As2 Sb2 Se3 Te3 (space group P-1)
functional: PET-OMat-S+D3(BJ) (machine-learned potential)
volume per atom: 27.0 Å3/atom

C1 N1 Nb2 (space group Imm2)
functional: PET-OMAD-S (machine-learned potential)
volume per atom: 11.0 Å3/atom